Q: What does r2SCAN give for W3TiSi8 (space group P4/mmm)?
A: The ρ is 8.429 g/cm3, the mean nearest-neighbour (NN) spacing is 2.609 Å, the lattice parameter a is 3.203 Å, the c is 15.83 Å and the average of the 10 shortest interatomic distances from the Ti site is 2.643 Å.